barium niobium oxide (BaNb2O5) (Pmma)
functional: r2SCAN, from the optical spectrum
free-carrier plasma frequency ω_p: 4.11 eV

Y3CSb (Pm-3m)
functional: r2SCAN, from the optical spectrum
free-carrier plasma frequency ω_p: 4.49 eV